Simulation summary

| Compound | Symmetry | System | Theory | Remark | Result |
|---|---|---|---|---|---|
| (0 1 0) monoclinic PtPdGe2 surface | P2_1/m, No. 11 | 7.3 Å film | GGA-PBE | - | density of states within about 0.2 eV of the Fermi level 0.390 states/eV per atom |
| Na3K2F5 | R-3m | neutral F vacancy (site 2 of 3), 30-atom cell | GGA-PBEsol | doubtful | net spin moment of the cell 0.125 μB; largest spin moment on one atom 0.003 μB |
| chalcopyrite AgInSe2 | - | neutral Ag_In center, 32-atom cell, from the pure elements | GGA-PBE | doubtful: it includes the strain energy of another functional's geometry | formation energy 1.9 eV |
| BAlNP | R3m | (11-20) surface, 6.3 Å film | HSE06@PBE | - | computed band gap 2.3 eV |
| WMo2S6 | Cm | sheet, 2 layers | LDA | doubtful | ionization potential 5.6 eV |
| orthorhombic NbMo3S8 | Pmm2, No. 25 | P_S center (site 3 of 4), 6.25% P | r²SCAN+D3(BJ) | doubtful | density of states within about 0.4 eV of the Fermi level 0.323 states/eV per atom |
| (11-20) rhombohedral PbCdSeTe surface | R3m, No. 160 | 6.4 Å film | HSE06 | - | computed band gap 2.3 eV |
| hP12-WB2 | P6_3/mmc, No. 194 | neutral V_B center (site 1 of 3), 48-atom cell, B-rich | SevenNet-0 (machine-learned potential) | - | formation energy 1.5 eV |